a-HfO2 with 6.7 surface OH sites per nm², band of the bend of OH bonded to two Hf (the 2nd highest in wavenumber of 7 such; one mode per cell) at the reacting site after the step O-HfCl3* + H2O → O-HfCl2(OH)* + HCl (earlier: HfCl4 binds at O-H and loses Cl as HCl), 1.2 nm² cell by r²SCAN+rVV10 (remark: not checked against measurements; one small patch, and a learned potential made the glass; the product may have lower forms) → infrared intensity (per cell, field normal to the surface) 0.0 km/mol
wurtzite beryllium oxide (space group P63mc), fluorine dopant on an oxygen site, charge -1 by r2SCAN (remark: such values missed their lab check) → initial-state O 1s binding-energy shift from the perfect crystal (mean over 2 atoms 2.3 Å from the defect's centre) -0.65 eV, initial-state O 1s binding-energy shift from the perfect crystal (mean over 2 atoms 2.4 Å from the defect's centre) -0.72 eV, initial-state O 1s binding-energy shift from the perfect crystal (one atom 2.6 Å from the defect's centre) -0.29 eV, initial-state O 1s binding-energy shift from the perfect crystal (mean over 2 atoms 2.8 Å from the defect's centre) -0.41 eV, initial-state O 1s binding-energy shift from the perfect crystal (mean over 2 atoms 3.2 Å from the defect's centre) -0.86 eV, initial-state O 1s binding-energy shift from the perfect crystal (one atom 3.7 Å from the defect's centre) -0.98 eV
amorphous oxide with a metal composition of In:Ga:Zn = 1:3:2, O atom (neighbours Ga at 1.92 Å (which has 4 O), Ga at 1.97 Å (4 O), In at 2.18 Å (5 O); 2.51 Å from the defect) at an O vacancy (charge +2; the missing O was bonded to 1 In and 2 Ga; nearest metals Ga at 2.3 Å, In at 2.3 Å, Ga at 2.8 Å, Ga at 3.2 Å and Ga at 3.2 Å), 1 eV broadening, energy scale calibrated to ZnO's measured peak by LAK with a full core hole on r²SCAN geometries (remark: such values missed their lab check; a learned potential made the glass) → peak energy of the O K-edge absorption (5th of 5 peaks) 542.4 eV
the gas-phase reaction Hf(CH3)2Cp2 + Si(CH3)(OSiH3)3 → Hf(CH3)3Cp + Si(OSiH3)3(cyclo[CHCHCHCHCH]), second reactant: a molecular model of a methyl; surface modeled: a low-k organosilicate by PBE0-D3(BJ)//ωB97X-D3(BJ) (remark: not checked against measurements; DFT didn't confirm the whole path; part of the path wasn't followed, so the barrier may be higher) → transition-state enthalpy at 298 K (relative to the separated reactants, singlet path) 256.0 kJ/mol